Task: estimate the r2SCAN-D4//ωB97X-D3(BJ) result for the product complex of the gas-phase protolysis NbCp(CO)4 + HCOOH → Nb(HCOO)(CO)4 + CpH (singlet) (remark: not checked against measurements).
Answer: enthalpy relative to the separated reactants at 298 K 89.5 kJ mol⁻¹